First-principles data

Calculations on Ni5Rh2Cu2 [C2/m] with HSE06 yield a theoretical bandgap energy of 0.00 eV. Calculations on tetragonal IrDySi3 [I4mm] with r²SCAN (remark: 4f levels left out) yield a theoretical bandgap energy of 0.00 eV. Calculations on tetragonal CsPbIBr2 (cesium lead iodide dibromide) [P4/mbm] with HSE06 yield a theoretical bandgap energy of 2.15 eV. With HSE06, we obtain for monoclinic Fe2AsP3 [Pm] a theoretical bandgap energy of 1.32 eV. Calculations on hexagonal Ti3GaN2 [P63/mmc] with HSE06 yield a theoretical bandgap energy of 0.00 eV. With HSE06, we obtain for monoclinic Mn3Na3GeO8 [C2/m] a theoretical bandgap energy of 3.16 eV. Calculations on trigonal Au3RbSe2 [P-3m1] with HSE06 yield a theoretical bandgap energy of 1.94 eV. Calculations on orthorhombic Cu3B6O12·H2O [Fdd2] with r²SCAN yield a theoretical bandgap energy of 1.57 eV. Calculations on orthorhombic Ga2SrGe2 [Pnma] with HSE06 yield a theoretical bandgap energy of 0.00 eV. With r²SCAN, we obtain for rhombohedral Ni15Mg2Ca2 [R-3m] a theoretical bandgap energy of 0.00 eV. Calculations on monoclinic NiYSrTe3 [C2/m] with r2SCAN+rVV10 yield a theoretical bandgap energy of 0.00 eV. Calculations on monoclinic CuAgBr2 [Cm] with r2SCAN+rVV10 yield a theoretical bandgap energy of 1.38 eV. Calculations on hexagonal FeSr3N3 [P63/m] with HSE06 yield a theoretical bandgap energy of 0.00 eV. With HSE06, we obtain for monoclinic IrFe2Cl8 [Cm] a theoretical bandgap energy of 1.42 eV. Calculations on tetragonal Ga4Ir4LaCa [P4/mmm] with r²SCAN yield a theoretical bandgap energy of 0.00 eV. Calculations on Rb3Sc2InS6 [C2/m] with HSE06 yield a theoretical bandgap energy of 2.81 eV. With HSE06, we obtain for Cs2Ag3Br5 [C2/m] a theoretical bandgap energy of 3.16 eV. Calculations on monoclinic OsRhYb2O6 [C2/m] with HSE06 yield a theoretical bandgap energy of 0.45 eV. Calculations on triclinic UNi2Rb2Se4 [P-1] with HSE06 yield a theoretical bandgap energy of 1.65 eV. Calculations on Sc5CSe4 [I4/mmm] with r²SCAN yield a theoretical bandgap energy of 0.00 eV. Calculations on trigonal Zn2Sr3Li2P4 [P-3m1] with r²SCAN yield a theoretical bandgap energy of 0.74 eV. With HSE06, we obtain for monoclinic C5H8O3S2 [P21/c] a theoretical bandgap energy of 4.07 eV. Calculations on cubic TlHgKTe [F-43m] with HSE06 yield a theoretical bandgap energy of 1.64 eV. With HSE06, we obtain for Na3Li3MgBr8 [R-3m] a theoretical bandgap energy of 5.69 eV.